First-principles data

At the RPBE-D3//r2SCAN+rVV10 level, SiH4/TiO2-terminated tetragonal SrTiO3(001) (clean) (adsorbed without dissociation, 0.83/nm²) (remark: not checked against measurements; the real surface's reconstruction is left out) shows an adsorption energy (negative if bound) of -0.98 eV. At the LAK on r2SCAN geometries level, an O atom (bonded to 3 In and 1 Ga; 3.19 Å from the defect) at interstitial H (charge +1; as a hydroxyl; nearest metals Zn at 2.3 Å, Zn at 2.3 Å, Zn at 2.5 Å, In at 2.6 Å and Ga at 2.9 Å) in amorphous InGaZnO4 (remark: such values missed their lab check; a learned potential made the glass) shows a quadrupole coupling C_Q of ¹⁷O of 1.86 MHz. At the transition-state theory on optB88-vdW//r2SCAN+rVV10 level, the reaction AlMe2(OiPr) → AlMe(OiPr)* + Me* (AlMe2(OiPr) = isopropoxodimethylaluminium) at a full inhibitor layer of butanethiol (bound by BuSH → C4H9* + S* + ½ H2; 2.7 per nm²) on bare W(110) (1.48 nm² cell, gas at 10 Pa) (remark: not checked against measurements; from a constrained structure, not a true saddle; the inhibitors move aside, over an unknown barrier; the top may be a constrained point on the way into the layer; with estimated vibrations) shows a log10 of the rate constant of the reaction from the adsorbed state in s⁻¹ (250 °C) of 9.1. According to rev-vdW-DF2, CH3C(CH3)NCH(ads) → CH3C(CH3)NC(ads) + H(ads) on NiSi(111) with mixed Ni/Si termination (remark: this method missed its lab check) has an activation barrier from the adsorbed reactant of 1.22 eV. At the r2SCAN+rVV10 level, a Ge dopant on an As site in monoclinic arsenic selenide (4e position, CN = 3 (Se), average neighbour distance 2.42 Å) shows a unpaired electrons (charge +1) of 0.0, a unpaired electrons (charge 0) of 1, a unpaired electrons (charge -1) of 0.0 and a local moment on the Ge atom (charge 0, in its PAW sphere) of 0.21 μB. According to r2SCAN, an O atom (bonded to 4 In; to 3 In without the defect; 2.77 Å from the defect) at interstitial H (charge -1; as a hydroxyl; nearest metals In at 2.4 Å, In at 2.5 Å, In at 2.5 Å, In at 2.6 Å and In at 3.1 Å) in amorphous In-Ga-Zn oxide (In:Ga:Zn = 10:1:1) (remark: such values missed their lab check; a learned potential made the glass; it may ionize in a larger cell; metals trap two of the electrons, and in HSE06 such forms are almost never as stable as charge +1; includes a lasting rearrangement of the glass) has a quadrupole coupling C_Q of ¹⁷O of 2.30 MHz and a field-gradient asymmetry η of 0.76. According to r2SCAN with HSE06 band edges, a Cl interstitial defect in ScAl7N8 (space group Cm) (ordered alloy) (remark: a lower state may be missing; not converged with the cell's size; a charge may not be stable; the host's gap may be too narrow) has a transition level above valence band (+1/0) of 2.27 eV and a transition level below conduction band (+1/0) of 3.08 eV. At the rev-vdW-DF2 level, the reaction CH3CH(CH2)OH* → CH2CH(CH2)OH* + H* on Ir(111) shows a C-H distance in the transition state (breaking bond) of 1.46 Å, a magnitude of the transition state's imaginary frequency (rigid slab) of 793 cm-1, a net Bader charge on the adsorbate in the transition state of -0.04 e and a zero-point correction to the forward barrier of -0.14 eV. According to transition-state theory on r2SCAN+rVV10 (no better than guessing on published processes), the initial uptake of HfCl4 after the inhibitor thiophene (100 Pa; a full layer wherever it stays) on clean Ru(0001) vs. amorphous HfO2 with 6.7 OH/nm² (precursor gas at 10 Pa) (remark: this method missed its lab check on sticking probabilities; first steps on ideal surfaces, not a film's selectivity; one patch of a glass that a learned potential made; the limits are for a further step that takes 1 s or no time; this approach missed its lab check on selectivity; uptake on HfO2 may be too high; uptake on Ru(0001) is rough) has a lower limit of log10 of the uptake rate on Ru(0001) over that on HfO2 (150 °C) of -4.1, a lower limit of log10 of the uptake rate on Ru(0001) over that on HfO2 (250 °C) of -6.5, a lower limit of log10 of the uptake rate on Ru(0001) over that on HfO2 (350 °C) of -8.2, a upper limit of log10 of the uptake rate on Ru(0001) over that on HfO2 (150 °C) of 0.0, a upper limit of log10 of the uptake rate on Ru(0001) over that on HfO2 (250 °C) of 0.0 and a upper limit of log10 of the uptake rate on Ru(0001) over that on HfO2 (350 °C) of 0.0. At the PBE0-D3(BJ)/SMD//B3LYP-D4 level, the cleavage of the Mo–O bond by H2O2 (O–O bond retained) in water for the MoO2(OH)-OMoO2OH cluster model of MoO3 (explicit solvation by 3 further H2O, 1 mol dm⁻³ etchant, mechanism in which the metal first coordinates the new ligand) (remark: this method missed its lab check; includes the metal's uptake of water; the metal may hold too few waters; forms with a further bridge, which can be much lower, were left out) shows a Gibbs energy of the reactant complex relative to the separated reactants (25 °C) of -9.8 kJ/mol, a Gibbs energy of the first intermediate relative to the separated reactants (with the bond whole and a new group other than water on the metal, 25 °C) of 15.7 kJ/mol, a Gibbs energy of the second intermediate relative to the separated reactants (with the bond whole and a new group other than water on the metal, 25 °C) of 17.2 kJ/mol, a Gibbs energy of the third transition state relative to the separated reactants (Mo-O breaks, 25 °C) of 36.1 kJ/mol and a Gibbs energy of the product complex relative to the separated reactants (25 °C) of 7.4 kJ/mol. According to transition-state theory on rev-vdW-DF2//r2SCAN+rVV10, (1,3-cyclohexadiene)(p-cymene)ruthenium adsorbed on a full inhibitor layer of acetic acid (bound by AcOH + NH2* → C2H3O2* + NH3; 4.3 per nm²) on amorphous Si3N4, surface groups: 4.3 NH2/nm² + 4.3 NH/nm² (lateral cell area: 1.16 nm²) (remark: not checked against measurements; one patch of a glass that a learned potential made; the slab has a lower form; with estimated vibrations) has a Arrhenius activation energy of molecular desorption (250 °C) of 0.74 eV, a log10 of the rate constant of molecular desorption in s⁻¹ (150 °C) of 10.1, a log10 of the rate constant of molecular desorption in s⁻¹ (250 °C) of 11.8 and a log10 of the rate constant of molecular desorption in s⁻¹ (350 °C) of 13.0. At the HSE06 level, a C self-interstitial in 3C-silicon carbide (3C polytype, charge +1, spin 1/2, about D2 symmetry, nucleus: Si with 4 C at 1.88 to 1.90 Å, 3.49 Å from the atom with the most spin, mean of 4 alike) (remark: the isotropic part lacks core polarization) shows an isotropic ²⁹Si hyperfine coupling a of -2.17 MHz and an axial ²⁹Si hyperfine coupling b (A∥ = a + 2b) of -0.35 MHz. At the ωB97M-V//r2SCAN+rVV10 level, the reaction Cl* + H* → HCl(g) (recombinative desorption; both atoms leave one Si atom) with both atoms from the first of two neighbouring top atoms that aren't dimerised (SiH-Cl and SiH-H) on otherwise H-covered Si(001)-2×1, strained by −3.0% in its plane (2.22 nm² cell) (remark: r2SCAN+rVV10 missed its lab check on barriers) shows an activation barrier of 2.89 eV and a reverse barrier (from the adsorbed products) of 0.65 eV. At the HISS level, interstitial Mo in monoclinic HfO2 (space group P21/c) (net spin 1 μB at charge +3 and 2 μB at charge +2, in a metastable form at charge +3) (remark: such values missed their lab check) shows a vertical emission energy if radiative (electron capture at charge +3) of 2.46 eV and a vertical photoionization energy (electron release from charge +2) of 4.52 eV. According to r2SCAN + Boltzmann transport with a constant mean free path, ZrNi2Al5 (space group I4/mmm) (r2SCAN-relaxed structure) (remark: not checked against measurements) has a transverse orbital magnetoresistance Δρ/ρ (averaged over three axes, with field times mean free path at 100 T nm) of 1.5 %, a transverse orbital magnetoresistance Δρ/ρ (averaged over three axes, with field times mean free path at 1000 T nm) of 43 %, a longitudinal orbital magnetoresistance Δρ/ρ (averaged over three axes, with field times mean free path at 100 T nm) of 0.56 % and a longitudinal orbital magnetoresistance Δρ/ρ (averaged over three axes, with field times mean free path at 1000 T nm) of 16 %. At the r2SCAN+rVV10//rev-vdW-DF2 level, TiNI3* decomposition to TiI3* + N* on the mixed N–Ti termination of TiN(100) (remark: this method puts whole depositions too far uphill) shows a reaction energy (each species adsorbed separately) of 2.62 eV.